DFT results

Calculations on TlBeAlO4 (Pnma) with HSE06 hybrid DFT yield a calculated band gap Eg of 2.8 eV.
Calculations on Mg3Sc2GeS4 (Cm) with HSEsol yield a calculated band gap Eg of 1.0 eV.